Calculated properties

Within r²SCAN+D3(BJ)-ATM, TiSnO4 (space group I41md) is found to have an orientationally averaged electronic relative permittivity εr,∞ of 5.354, a direction-averaged n(0) of 2.314 and a ne − no of 0.149.
SrO2 (space group Immm) was studied in DFT-LDA, where its orientationally averaged electronic relative permittivity εr,∞ equals 3.286 and its direction-averaged n(0) equals 1.813.
Within AK13, CdZn3O4 (space group P-4m2) is found to have an orientationally averaged electronic relative permittivity εr,∞ of 4.189 and a direction-averaged n(0) of 2.047.
Within r2SCAN meta-GGA, Bi2TeO6 (space group Ccce) is found to have an orientationally averaged electronic relative permittivity εr,∞ of 5.459 and a direction-averaged n(0) of 2.336.
Within DFT-LDA, BaCdS2O8 (space group R-3) is found to have an orientationally averaged electronic relative permittivity εr,∞ of 2.975, a direction-averaged n(0) of 1.725 and a ne − no of -0.019.
Within DFT (PBEsol), Cu2InGaW4O16 (space group C2) (remark: doubtful) is found to have an orientationally averaged electronic relative permittivity εr,∞ of 9.130 and a direction-averaged n(0) of 3.022.
Within DFT (PBEsol), CdHgZn2S4 (space group P-42m) (remark: doubtful) is found to have an orientationally averaged electronic relative permittivity εr,∞ of 7.200 and a direction-averaged n(0) of 2.683.
Sr2La2O2Te3 (space group C2/m) was studied in r²SCAN+D4, where its orientationally averaged electronic relative permittivity εr,∞ equals 5.900 and its direction-averaged n(0) equals 2.429.
InGaAl2P4 (space group Cm) (-4.5% biaxial strain in the (001) plane, other dimensions held) was studied in r²SCAN+D3(BJ), where its orientationally averaged electronic relative permittivity εr,∞ equals 8.201 and its direction-averaged n(0) equals 2.864.
TlGaCl2F4 (space group C2/m) was studied in r²SCAN+D3(BJ)-ATM, where its orientationally averaged electronic relative permittivity εr,∞ equals 3.196 and its direction-averaged n(0) equals 1.788.
Within DFT (PBEsol), ZnIn2S2TeSe (space group P1) (remark: doubtful) is found to have an orientationally averaged electronic relative permittivity εr,∞ of 8.036 and a direction-averaged n(0) of 2.835.
Na4Br3I (space group I-42m) was studied in r²SCAN+D3(BJ)-ATM, where its orientationally averaged electronic relative permittivity εr,∞ equals 2.322, its direction-averaged n(0) equals 1.524 and its ne − no equals 0.000.